Simulation summary

| compound | symmetry | case | functional | remark | result |
|---|---|---|---|---|---|
| sodium tantalum tungsten oxide NaTaW3O12 | C2/c, monoclinic | - | SCAN | - | magnetization M 0.0 μ_B/atom |
| Na<sub>18</sub>PtV<sub>5</sub>Cl<sub>36</sub> | No. 3 | - | HSE06 | the magnetic order is undecided | site magnetic moment (max.) 1.76 Bohr magnetons; μ_0M_s 0.08 T |
| InNbO4 | P2/c | neutral O vacancy, O-rich | r2SCAN | - | energy of formation 4.7 eV |
| Sm2LuMnO6 | P21/c | - | r²SCAN+U | - | V/N 13 Å3/atom |
| SrHf12S8 | P2/m | - | r2SCAN | - | E<sub>f</sub> -1.3 eV/atom |
| YPd<sub>5</sub>In | No. 65 | - | r2SCAN | - | E<sub>f</sub> -0.7 eV/atom |
| Sr3RhSn3 | C2/m | - | r2SCAN | - | E<sub>f</sub> -0.7 eV/atom |
| Ba<sub>3</sub>VSe<sub>5</sub> | No. 62 | - | r²SCAN+rVV10 | - | K<sub>0</sub> 40 GPa |
| HfAl<sub>2</sub>Ge<sub>2</sub> | No. 164 | - | r2SCAN | - | E<sub>f</sub> -0.1 eV/atom |
| Ba<sub>2</sub>(SO<sub>4</sub>)<sub>2</sub>·H<sub>2</sub>O | No. 152 | - | r2SCAN | - | volumetric mass density 3.59 g/cc; ΔE vs. competing phases 44 meV atom⁻¹; atomization energy per atom 4.78 eV/atom |
| RbCaDySe3 | P21/m | - | r2SCAN | 4f moments left out | magnetization M 0.0 μ_B/atom |
| Na14Li | I4/m | - | r2SCAN | - | V/N 37 Å3/atom |